Simulation summary

MgVO2 (R-3m) (ion: O, by: vacancy, directions: 1) was studied in HSE06 (on a learned potential's structures, which DFT didn't relax again where its forces were small, with any size correction from that potential's own relaxations, and in HSE06's lattice), where its HSE06 hybrid-functional diffusion barrier of oxygen vacancies along the easiest route equals 3.09 eV.
Gd2TiO5 (Pnma) was studied in HSE06 (on a learned potential's structures, which DFT didn't relax again where its forces were small, with any size correction from that potential's own relaxations, and in HSE06's lattice) (remark: here with no correction for the supercell's size), where its HSE06 hybrid-functional diffusion barrier of oxygen vacancies along the easiest route equals 0.50 eV.
Within a search for hops corrected in HSE06 (with a learned potential, which alone relaxed some or all structures), Mg7Co2O9 (Fm-3m) (ion: O, by: vacancy, directions: 1) (remark: here with no correction for the supercell's size) is found to have a HSE06 hybrid-functional diffusion barrier of oxygen vacancies along the easiest route of 2.91 eV.
Within a search for hops corrected in HSE06 (with a learned potential, which alone relaxed some or all structures), Ni3CoO4 (Pm-3m) (ion: O, by: vacancy, directions: 1) (remark: here with no correction for the supercell's size) is found to have a HSE06 hybrid-functional diffusion barrier of oxygen vacancies along the easiest route of 2.24 eV.
Within a search for hops corrected in HSE06 (with a learned potential, which alone relaxed some or all structures), beta-V2O5 (remark: here with no correction for the supercell's size) is found to have a HSE06 hybrid-functional diffusion barrier of oxygen vacancies along the easiest route of 0.95 eV.
Within a search for hops corrected in HSE06 (with a learned potential, which alone relaxed some or all structures), ZnIn2TiO6 (Pmmn) (ion: O, by: vacancy, directions: 1) (remark: here with no correction for the supercell's size) is found to have a HSE06 hybrid-functional diffusion barrier of oxygen vacancies along the easiest route of 1.22 eV.
Within a search for hops corrected in HSE06 (with a learned potential, which alone relaxed some or all structures), CaCu2O3 (Pmmn) (ion: O, by: vacancy, directions: 1) is found to have a HSE06 hybrid-functional diffusion barrier of oxygen vacancies along the easiest route of 0.87 eV.
BaLaFeHfO6 (Pc) (ion: O, by: vacancy, directions: 1) was studied in HSE06 (on a learned potential's structures, which DFT didn't relax again where its forces were small, with any size correction from that potential's own relaxations, and in HSE06's lattice) (remark: here with no correction for the supercell's size), where its HSE06 hybrid-functional diffusion barrier of oxygen vacancies along the easiest route equals 0.60 eV.